Calculated properties

Compound; Space group; Theory; Result
TiCo3; R-3m, no. 166; DFT-r2SCAN; "mean Bader effective charge QB of Ti 1.38 e; mean Bader effective charge QB of Co -0.46 e"
NbMo2; I4/mmm; DFT-r2SCAN; "mean Bader effective charge QB of Nb 0.61 e; mean Bader effective charge QB of Mo -0.31 e"
Y3Te2S; C2/m, no. 12; r²SCAN+rVV10; "mean Bader effective charge QB of Y 1.63 e; mean Bader effective charge QB of Te -1.49 e; mean Bader effective charge QB of S -1.90 e"
CuGaSn; R-3m, no. 166; DFT-r2SCAN; "mean Bader effective charge QB of Cu -0.38 e; mean Bader effective charge QB of Ga 0.19 e; mean Bader effective charge QB of Sn 0.19 e"
NaTl2NpBr6; P21/c; r²SCAN+U; "mean Bader effective charge QB of Na 0.88 e; mean Bader effective charge QB of Tl 0.72 e; mean Bader effective charge QB of Np 1.99 e; mean Bader effective charge QB of Br -0.72 e"
Fe2IrO6; P42/mnm, no. 136; r²SCAN+U; "mean Bader effective charge QB of Fe 1.96 e; mean Bader effective charge QB of Ir 2.26 e; mean Bader effective charge QB of O -1.03 e"
Mn4ZnC2As; P-6m2; DFT-r2SCAN; "mean Bader effective charge QB of Mn 0.90 e; mean Bader effective charge QB of Zn -0.19 e; mean Bader effective charge QB of C -1.39 e; mean Bader effective charge QB of As -0.62 e"
Zr6RhPd; R-3; DFT-r2SCAN; "mean Bader effective charge QB of Zr 0.74 e; mean Bader effective charge QB of Rh -2.32 e; mean Bader effective charge QB of Pd -2.10 e"